First-principles data

Crystal  System  Functional  Remark  Core-level Si 2p3/2 binding-energy shift (relative to Si bonded to 2 H and 2 Cl in gaseous SiH2Cl2, after adding the adsorbate-free surface's work function) [eV]
adsorbate-free Mo(110)  Si atom (in SiH2; bonded to 2 H, and to 4 Mo of the surface) of the adsorbed product of the step SiH2Cl* → SiH2* + Cl* (earlier: SiH2Cl2 dissociates at its bond to Cl), adsorbate coverage of 0.89 per nm²  PBEsol ΔSCF on r2SCAN+rVV10 geometries  not checked against measurements; the product may have lower forms  -4.71